Calculations on a neutral vacancy on the tellurium sublattice (V$_\text{Te}$) in ordered InTe$_{0.25}$S$_{0.75}$ (Pm, monoclinic) (32-atom cell) with HSE06 yield a calculated widest gap in the density of states around E$_{F}$ of 1.710 eV and a calculated energy of the lowest unoccupied state relative to the highest occupied state of 1.710 eV. With r²SCANh, we obtain for Cu$_{2}$MnSiSe$_{4}$ (I$\bar{4}$2m, tetragonal) a calculated widest gap in the density of states around E$_{F}$ of 1.707 eV, a calculated energy of the lowest unoccupied state relative to the highest occupied state of 1.707 eV and a largest atomic spin magnetic moment of 4.447 μ_B. With HSE06, we obtain for zinc at the aluminum position (Zn$_\text{Al}$) (site 3 of 3) in In$_{4}$GaAl$_{3}$P$_{8}$ (Pm, monoclinic) (1 in 6) a calculated widest gap in the density of states around E$_{F}$ of 1.922 eV and a calculated energy of the lowest unoccupied state relative to the highest occupied state of 0.000 eV. With HSE06, we obtain for Ga$_{3}$PAs$_{2}$ (P3m1, trigonal) a calculated widest gap in the density of states around E$_{F}$ of 1.718 eV and a calculated energy of the lowest unoccupied state relative to the highest occupied state of 1.718 eV. Calculations on neutral germanium on the tin site (Ge$_\text{Sn}$) (4-fold site) in Sn$_{3}$Ge$_{2}$SiN$_{8}$ (Cm, monoclinic) (28-atom cell) with HSE06 yield a calculated widest gap in the density of states around E$_{F}$ of 1.841 eV and a calculated energy of the lowest unoccupied state relative to the highest occupied state of 1.841 eV. Calculations on fluorine at the oxygen position (F$_\text{O}$) (site 1 of 6) in TaNbO$_{5}$ (C2, monoclinic) (1 in 30) with PBEsol yield a calculated widest gap in the density of states around E$_{F}$ of 2.778 eV and a calculated energy of the lowest unoccupied state relative to the highest occupied state of 0.000 eV. Calculations on a neutral cadmium interstitial (Cd$_\text{i}$) in Cd$_{7}$HgS$_{7}$Se (Cm, monoclinic) (32-atom cell) with OFR2 yield a calculated widest gap in the density of states around E$_{F}$ of 0.291 eV and a calculated energy of the lowest unoccupied state relative to the highest occupied state of 0.291 eV. Calculations on a neutral vacancy on the tellurium sublattice (V$_\text{Te}$) (site 2 of 7) in Cd$_{2}$Zn$_{5}$Te$_{7}$ (R3m, rhombohedral) (42-atom cell) with rev-vdW-DF2 yield a calculated widest gap in the density of states around E$_{F}$ of 0.829 eV and a calculated energy of the lowest unoccupied state relative to the highest occupied state of 0.829 eV. Calculations on RbBeCl$_{3}$ (C2/m, monoclinic) with GW (G0W0 from r²SCAN) yield a calculated widest gap in the density of states around E$_{F}$ of 8.311 eV and a calculated energy of the lowest unoccupied state relative to the highest occupied state of 8.311 eV. In experiments on undoped Al2O3 (θ, C2/m), the band gap is 7.4 eV. With DD-RSH-CAM, we obtain for arsenic at the oxygen position (As$_\text{O}$) (site 1 of 3) in theta-aluminum oxide (1 in 36) (remark: doubtful) a calculated widest gap in the density of states around E$_{F}$ of 3.154 eV. With HSE06, we obtain for Ca$_{2}$Hf$_{2}$Ge$_{2}$O$_{9}$Cl (P1, triclinic) (middle pair) a calculated widest gap in the density of states around E$_{F}$ of 3.634 eV and a calculated energy of the lowest unoccupied state relative to the highest occupied state of 3.634 eV. With HSE06, we obtain for Ga$_{3}$Al$_{4}$N$_{7}$ (R$\bar{3}$m, rhombohedral) a calculated widest gap in the density of states around E$_{F}$ of 4.028 eV and a calculated energy of the lowest unoccupied state relative to the highest occupied state of 4.028 eV.